Crystal, Case, Functional, Harmonic band position averaged over modes with intensities as weights [cm-1]
(110)-oriented silicon with hydrogen surface termination outside the reaction site, "band of the Si-H stretch of SiH bonded to three Si (2 modes per cell) at the reacting site before the step SiH3Cl(g) → SiH3* + Cl* (at two bonded surface atoms (bare Si and bare Si)), 1.3 nm² cell", rev-vdW-DF2, 2069